{"formula": "α-Al2O3", "case": "substitutional Ga impurity at the Al site paired with a substitutional C impurity at the O site, charge -1, spin 1/2, about C1 symmetry, nucleus: Al with 5 O at 1.85 to 2.10 Å and 1 C at 1.98 Å, 1.98 Å from the atom with the most spin", "xc": "DFT-HSE06", "remark": "the isotropic part lacks core polarization", "smallest-magnitude principal component of A(²⁷Al) [MHz]": 38.5, "intermediate-magnitude principal value of the ²⁷Al hyperfine tensor [MHz]": 38.9, "largest-magnitude principal component of A(²⁷Al) [MHz]": 56.2}